Calculated properties

formula & space group & method & result \\
\hline
BaAgSeF & P4/nmm, no. 129 & HSE06 & theoretical E$_{g}$ (direct) 2.24 eV; ρ 6.29 g cm⁻³; decomposition energy (negative if stable) -39 meV per atom \\
PbGe2O6 & C2/m & HSE06 & theoretical E$_{g}$ (direct) 2.17 eV \\
wolframite-type ScTaO$_{4}$ & - & HSE06 & theoretical E$_{g}$ (direct) 5.81 eV \\
HgAu$_{2}$SnSe$_{4}$ & I222, no. 23 & r2SCAN+rVV10 & theoretical E$_{g}$ (direct) 0.85 eV \\
V$_{3}$BrCl$_{5}$ & Cm, no. 8 & HSE06 & theoretical E$_{g}$ (direct) 3.98 eV \\
Ba$_{3}$UO$_{6}$ & Fm$\bar{3}$m, no. 225 & HSE06 & theoretical E$_{g}$ (direct) 4.04 eV \\
KLiSi$_{2}$O$_{5}$ & P2$_{1}$, no. 4 & HSE06 & theoretical E$_{g}$ (direct) 6.46 eV \\
AgHg4O4F & C2/c & HSE06 & theoretical E$_{g}$ (direct) 2.00 eV \\